{"formula": "Cr2O3S3", "sg": "Cmm2, no. 35", "xc": "PBE+D3(BJ)", "max. atomic spin moment ms [μB]": 1.494}
{"formula": "gallium indium nitride Ga5In3N8", "sg": "P3m1, no. 156", "xc": "DFT (PBE)", "E_f [eV atom⁻¹]": -0.16}
{"formula": "lithium silver fluoride LiAgF4", "sg": "P21/c, no. 14", "xc": "DFT (PBEsol)", "distance from silver to the closest atom in its first coordination shell [angstrom]": 1.909, "longest Ag–neighbour distance in the first coordination sphere [angstrom]": 1.928}
{"formula": "BaCu2PBr", "sg": "I4mm", "xc": "PET-OMAD-S (machine-learned potential)", "average volume per atom [Å^3/atom]": 22.5}
{"formula": "Na2HPO4", "sg": "P21", "case": "+1% uniaxial strain along [010]", "xc": "DFT (PBEsol)", "average volume per atom [Å^3/atom]": 11.5}
{"formula": "Pb3SeTe2", "sg": "C2/m, no. 12", "case": "C2/m order", "xc": "GFN1-xTB (tight binding)", "relative energy vs. Immm ordering [meV atom⁻¹]": -11.25}
{"formula": "magnesium cadmium mercury selenide MgCdHgSe3", "sg": "P3m1, no. 156", "case": "+0.8% biaxial strain in the (11-20) plane", "xc": "mBJ", "reciprocal of the direction-averaged inverse hole effective mass [m0]": 0.356}
{"formula": "EuGeN2", "sg": "P3m1, no. 156", "case": "-2% biaxial strain in the (0001) plane", "xc": "DFT (PBEsol)", "average volume per atom [Å^3/atom]": 15.1}